DFT results

Crystal & Symmetry & Method & Result \\
\hline
K5MnZrNbO5F6 & P-421m & PBEsol+U & lowest optical vibration 35 cm⁻¹ \\
Hf3TeSe5 & P31m & r2SCAN+D4 & lowest optical vibration 56 cm⁻¹; highest vibration at Γ, with the longitudinal shift 223 cm⁻¹; total width of the hyperbolic ranges 102 cm⁻¹; lowest polar vibration 96 cm⁻¹ \\
güggenite (Cu2MgO3) & - & r2SCAN+U+rVV10 & lowest optical vibration 99 cm⁻¹ \\
PrY4PtAu4Ga30 & P4/m & r2SCAN & lowest optical vibration 22 cm⁻¹; highest vibration at Γ, without the longitudinal shift 269 cm⁻¹; frequency of Y in step with its own copies 66 cm⁻¹ \\
Sr4CrTiV2O12 & Cmmm & r2SCAN+U & lowest optical vibration -81 cm⁻¹ \\
VW2Se2S2 & P-1 & r2SCAN+rVV10 & lowest optical vibration 106 cm⁻¹ \\
CaSn3Te4 & R3m & r2SCAN+rVV10 & lowest optical vibration 26 cm⁻¹; highest vibration at Γ, with the longitudinal shift 176 cm⁻¹ \\
CsPb2I5 & Cmmm & r2SCAN+rVV10 & lowest optical vibration 13 cm⁻¹; highest vibration at Γ, with the longitudinal shift 132 cm⁻¹; frequency of Cs in step with its own copies 28 cm⁻¹ \\
Nd2CuSbSe5 & Pnma & r2SCAN+rVV10 & lowest optical vibration 30 cm⁻¹; highest vibration at Γ, with the longitudinal shift 247 cm⁻¹ \\
AlTa2O6 & P4_2/mnm & r2SCAN & lowest optical vibration 85 cm⁻¹ \\
Sm6TaO12 & R-3 & r2SCAN & lowest optical vibration 99 cm⁻¹ \\
FeNbO4 (ferric niobate) & P2_12_12 & r2SCAN+U & lowest optical vibration 68 cm⁻¹ \\
VBO4 & I-4 & r2SCAN & lowest optical vibration 120 cm⁻¹; width of negative permittivity between 770 and 1250 cm⁻¹ 298 cm⁻¹ \\
Cu2HfO3 & Pmmn & r2SCAN+U+rVV10 & lowest optical vibration -30 cm⁻¹; highest vibration at Γ, with the longitudinal shift 703 cm⁻¹ \\